Calculated properties

monoclinic SrCa4O5 [C2/m]
functional: r²SCAN
mean phonon frequency (Sr): 161 cm-1
mean phonon frequency (Ca): 231 cm-1
mean phonon frequency (O): 337 cm-1

uklonskovite (NaMg(SO4)F·2H2O)
functional: r²SCAN
mean phonon frequency (Na): 166 cm-1
mean phonon frequency (Mg): 337 cm-1
mean phonon frequency (H): 1712 cm-1
mean phonon frequency (S): 682 cm-1
mean phonon frequency (O): 478 cm-1
mean phonon frequency (F): 294 cm-1

monoclinic CoP2 [P21/c]
functional: r²SCAN
mean phonon frequency (Co): 288 cm-1
mean phonon frequency (P): 347 cm-1

Sc6TaO12 [R-3]
functional: r²SCAN
mean phonon frequency (Sc): 240 cm-1
mean phonon frequency (Ta): 124 cm-1
mean phonon frequency (O): 413 cm-1

tetragonal TiFe4Si3 [P4/mmm]
functional: r²SCAN
mean phonon frequency: 309 cm-1
Debye temperature of the mean phonon frequency: 593 K
widest phonon gap: 0 cm-1
zero point energy: 57.5 meV/atom
isochoric specific heat at 298 K: 0.465 J/(g K)

monoclinic MnF4 [P21/c]
functional: r2SCAN+U+rVV10
mean phonon frequency (Mn): 368 cm-1
mean phonon frequency (F): 346 cm-1

211 MAX phase Cr2AlC
functional: r²SCAN
mean phonon frequency (Cr): 275 cm-1
mean phonon frequency (Al): 280 cm-1
mean phonon frequency (C): 609 cm-1

rhombohedral ZrP2Se6 [R3]
functional: r2SCAN+rVV10
mean phonon frequency (Zr): 165 cm-1
mean phonon frequency (P): 377 cm-1
mean phonon frequency (Se): 137 cm-1

SnGe3 [P-4m2]
functional: r²SCAN
mean phonon frequency (Sn): 136 cm-1
mean phonon frequency (Ge): 179 cm-1

rhombohedral Sn3TeSe8 [R-3m]
functional: r2SCAN+rVV10
mean phonon frequency: 131 cm-1
Debye temperature of the mean phonon frequency: 250 K
widest phonon gap: 0 cm-1
zero point energy: 24.3 meV/atom
isochoric specific heat at 298 K: 0.258 J/(g K)

rhombohedral FeVF6 [R-3]
functional: r2SCAN+U
mean phonon frequency (Fe): 271 cm-1
mean phonon frequency (V): 324 cm-1
mean phonon frequency (F): 296 cm-1

monoclinic Cs2NaCo(CN)6 [P21/c]
functional: r²SCAN
mean phonon frequency (Cs): 45 cm-1
mean phonon frequency (Na): 183 cm-1
mean phonon frequency (Co): 341 cm-1
mean phonon frequency (C): 732 cm-1
mean phonon frequency (N): 503 cm-1

CaIrO4 [P21]
functional: r²SCAN
mean phonon frequency (Ca): 206 cm-1
mean phonon frequency (Ir): 193 cm-1
mean phonon frequency (O): 437 cm-1

trigonal BiTiSbO6 [P312]
functional: r²SCAN
mean phonon frequency (Bi): 83 cm-1
mean phonon frequency (Ti): 303 cm-1
mean phonon frequency (Sb): 229 cm-1
mean phonon frequency (O): 428 cm-1

Ba3SrIr2O9 [C2/c]
functional: r²SCAN
mean phonon frequency: 278 cm-1
Debye temperature of the mean phonon frequency: 534 K
widest phonon gap: 120 cm-1
zero point energy: 51.8 meV/atom
isochoric specific heat at 298 K: 0.302 J/(g K)

orthorhombic BaO3 [Aea2]
functional: r²SCAN
mean phonon frequency (Ba): 99 cm-1
mean phonon frequency (O): 374 cm-1

Pd5Se8 [F-43m]
functional: r²SCAN
mean phonon frequency (Pd): 159 cm-1
mean phonon frequency (Se): 154 cm-1

perovskite SrIrO3 [Pnma]
functional: r²SCAN
mean phonon frequency (Sr): 144 cm-1
mean phonon frequency (Ir): 175 cm-1
mean phonon frequency (O): 386 cm-1

ferroselite (FeSe2)
functional: r²SCAN
mean phonon frequency (Fe): 264 cm-1
mean phonon frequency (Se): 198 cm-1

YTa7O19 [P-6c2]
functional: r²SCAN
mean phonon frequency (Y): 145 cm-1
mean phonon frequency (Ta): 181 cm-1
mean phonon frequency (O): 462 cm-1

trigonal Y2O2(CN2) [P-3m1]
functional: r²SCAN
mean phonon frequency (Y): 196 cm-1
mean phonon frequency (C): 855 cm-1
mean phonon frequency (O): 439 cm-1
mean phonon frequency (N): 556 cm-1

Ba2Co(OH)6 [P21/c]
functional: r2SCAN+U
mean phonon frequency (Ba): 98 cm-1
mean phonon frequency (Co): 188 cm-1
mean phonon frequency (O): 332 cm-1
mean phonon frequency (H): 1638 cm-1

cubic Ba4Ir6O19 [I23]
functional: r²SCAN
mean phonon frequency: 346 cm-1
Debye temperature of the mean phonon frequency: 663 K
widest phonon gap: 41 cm-1
zero point energy: 64.3 meV/atom
isochoric specific heat at 298 K: 0.278 J/(g K)

orthorhombic TlSrVO4 [P212121]
functional: r²SCAN
mean phonon frequency (Tl): 57 cm-1
mean phonon frequency (Sr): 123 cm-1
mean phonon frequency (V): 414 cm-1
mean phonon frequency (O): 388 cm-1

trigonal Li2MnF6 [P-3m1]
functional: r2SCAN+U
mean phonon frequency (Li): 335 cm-1
mean phonon frequency (Mn): 384 cm-1
mean phonon frequency (F): 329 cm-1

trigonal Sc2S3 [P-3m1]
functional: r2SCAN+rVV10
mean phonon frequency (Sc): 213 cm-1
mean phonon frequency (S): 242 cm-1

tetragonal Na2MnGe2Se6 [I4/mcm]
functional: r2SCAN+rVV10
mean phonon frequency (Na): 115 cm-1
mean phonon frequency (Mn): 156 cm-1
mean phonon frequency (Ge): 202 cm-1
mean phonon frequency (Se): 135 cm-1

tetragonal Ni2PdF6 [P42/mnm]
functional: r2SCAN+U
mean phonon frequency (Ni): 232 cm-1
mean phonon frequency (Pd): 171 cm-1
mean phonon frequency (F): 304 cm-1

Ba3CaSi2 [Ibam]
functional: r²SCAN
mean phonon frequency: 121 cm-1
Debye temperature of the mean phonon frequency: 231 K
widest phonon gap: 0 cm-1
zero point energy: 22.4 meV/atom
isochoric specific heat at 298 K: 0.284 J/(g K)

orthorhombic Ba2MgAsP [Cmc21]
functional: r2SCAN+rVV10
mean phonon frequency (Ba): 87 cm-1
mean phonon frequency (Mg): 217 cm-1
mean phonon frequency (As): 129 cm-1
mean phonon frequency (P): 210 cm-1

gamma′-GaSe
functional: r2SCAN+rVV10
mean phonon frequency (Ga): 173 cm-1
mean phonon frequency (Se): 154 cm-1

cubic CeRu4As12 [Im-3]
functional: r²SCAN
mean phonon frequency (Ce): 72 cm-1
mean phonon frequency (Ru): 205 cm-1
mean phonon frequency (As): 193 cm-1